Rh3Ir2Pt in P4/mmm was studied in r2SCAN, where its volume-normalised absorption cross-section of a small spherical particle in water over 400–700 nm equals 6.8 μm²/μm³ and its volume-normalised absorption cross-section of a small spherical particle in water over 700–1350 nm equals 1.6 μm²/μm³.
Within r2SCAN, Al4Au3Sr2Sb in P-4m2 is found to have a volume-normalised absorption cross-section of a small spherical particle in water over 400–700 nm of 17 μm²/μm³ and a volume-normalised absorption cross-section of a small spherical particle in water over 700–1350 nm of 5.9 μm²/μm³.
Within r2SCAN, Al4Ga3AgSr2 in P-4m2 is found to have a volume-normalised absorption cross-section of a small spherical particle in water over 400–700 nm of 10 μm²/μm³ and a volume-normalised absorption cross-section of a small spherical particle in water over 700–1350 nm of 5.8 μm²/μm³.
Zn2Ru2La2C in C2/m was studied in r2SCAN, where its volume-normalised absorption cross-section of a small spherical particle in water over 400–700 nm equals 15 μm²/μm³ and its volume-normalised absorption cross-section of a small spherical particle in water over 700–1350 nm equals 5.4 μm²/μm³.
Within r2SCAN, Al2InPd3Y3 in Amm2 is found to have a volume-normalised absorption cross-section of a small spherical particle in water over 400–700 nm of 18 μm²/μm³ and a volume-normalised absorption cross-section of a small spherical particle in water over 700–1350 nm of 7.2 μm²/μm³.
Ir4SiP in P4/mmm was studied in r2SCAN, where its volume-normalised absorption cross-section of a small spherical particle in water over 400–700 nm equals 24 μm²/μm³ and its volume-normalised absorption cross-section of a small spherical particle in water over 700–1350 nm equals 1.7 μm²/μm³.
Within r2SCAN, Ag4Y5La in P4/mmm is found to have a volume-normalised absorption cross-section of a small spherical particle in water over 400–700 nm of 31 μm²/μm³ and a volume-normalised absorption cross-section of a small spherical particle in water over 700–1350 nm of 6.4 μm²/μm³.
BeIr2Gd2 in Immm was studied in r2SCAN, where its volume-normalised absorption cross-section of a small spherical particle in water over 400–700 nm equals 13 μm²/μm³ and its volume-normalised absorption cross-section of a small spherical particle in water over 700–1350 nm equals 6.1 μm²/μm³.
GaPdRuMn in F-43m was studied in r2SCAN, where its volume-normalised absorption cross-section of a small spherical particle in water over 400–700 nm equals 12 μm²/μm³ and its volume-normalised absorption cross-section of a small spherical particle in water over 700–1350 nm equals 5.6 μm²/μm³.
CaPdN in P42/mmc was studied in r2SCAN, where its volume-normalised absorption cross-section of a small spherical particle in water over 400–700 nm equals 27 μm²/μm³ and its volume-normalised absorption cross-section of a small spherical particle in water over 700–1350 nm equals 9.8 μm²/μm³.
Within r2SCAN, Al7Ni5Ca in Imm2 is found to have a volume-normalised absorption cross-section of a small spherical particle in water over 400–700 nm of 17 μm²/μm³ and a volume-normalised absorption cross-section of a small spherical particle in water over 700–1350 nm of 4.9 μm²/μm³.
Within r2SCAN, Au2Ag4Pd in Cmmm is found to have a volume-normalised absorption cross-section of a small spherical particle in water over 400–700 nm of 30 μm²/μm³ and a volume-normalised absorption cross-section of a small spherical particle in water over 700–1350 nm of 3.7 μm²/μm³.
Within r2SCAN, Sc3Sn7 in Cmmm is found to have a volume-normalised absorption cross-section of a small spherical particle in water over 400–700 nm of 11 μm²/μm³ and a volume-normalised absorption cross-section of a small spherical particle in water over 700–1350 nm of 3.1 μm²/μm³.
Within r2SCAN, IrRh5V2 in Amm2 is found to have a volume-normalised absorption cross-section of a small spherical particle in water over 400–700 nm of 5.3 μm²/μm³ and a volume-normalised absorption cross-section of a small spherical particle in water over 700–1350 nm of 2.0 μm²/μm³.
Al2Pt in Pnma was studied in r2SCAN, where its volume-normalised absorption cross-section of a small spherical particle in water over 400–700 nm equals 15 μm²/μm³ and its volume-normalised absorption cross-section of a small spherical particle in water over 700–1350 nm equals 7.8 μm²/μm³.
InNb2Ti in P4/mmm was studied in r2SCAN, where its volume-normalised absorption cross-section of a small spherical particle in water over 400–700 nm equals 12 μm²/μm³ and its volume-normalised absorption cross-section of a small spherical particle in water over 700–1350 nm equals 4.2 μm²/μm³.
Within r2SCAN, Rh2BaSi2 in Fddd is found to have a volume-normalised absorption cross-section of a small spherical particle in water over 400–700 nm of 23 μm²/μm³ and a volume-normalised absorption cross-section of a small spherical particle in water over 700–1350 nm of 8.8 μm²/μm³.
Zr3Ru2IrGa3 in P-62m was studied in r2SCAN, where its volume-normalised absorption cross-section of a small spherical particle in water over 400–700 nm equals 9.8 μm²/μm³ and its volume-normalised absorption cross-section of a small spherical particle in water over 700–1350 nm equals 6.2 μm²/μm³.
IrFe4 in I4/m was studied in r2SCAN, where its volume-normalised absorption cross-section of a small spherical particle in water over 400–700 nm equals 13 μm²/μm³ and its volume-normalised absorption cross-section of a small spherical particle in water over 700–1350 nm equals 4.4 μm²/μm³.
Within r2SCAN, CuLa2GeN in P2_1/m is found to have a volume-normalised absorption cross-section of a small spherical particle in water over 400–700 nm of 15 μm²/μm³ and a volume-normalised absorption cross-section of a small spherical particle in water over 700–1350 nm of 7.6 μm²/μm³.
Within r2SCAN+rVV10, Mg10AuBi4 in I4/m is found to have a volume-normalised absorption cross-section of a small spherical particle in water over 400–700 nm of 12 μm²/μm³ and a volume-normalised absorption cross-section of a small spherical particle in water over 700–1350 nm of 2.9 μm²/μm³.
Within r2SCAN+rVV10, Y6BiSb3Te2 in C2/m is found to have a volume-normalised absorption cross-section of a small spherical particle in water over 400–700 nm of 11 μm²/μm³ and a volume-normalised absorption cross-section of a small spherical particle in water over 700–1350 nm of 11 μm²/μm³.
GaPd12Hf3 in P4/mmm was studied in r2SCAN, where its volume-normalised absorption cross-section of a small spherical particle in water over 400–700 nm equals 8.0 μm²/μm³ and its volume-normalised absorption cross-section of a small spherical particle in water over 700–1350 nm equals 2.3 μm²/μm³.
Within r2SCAN, Y2Pd3CuGe4 in P-4m2 is found to have a volume-normalised absorption cross-section of a small spherical particle in water over 400–700 nm of 23 μm²/μm³ and a volume-normalised absorption cross-section of a small spherical particle in water over 700–1350 nm of 5.7 μm²/μm³.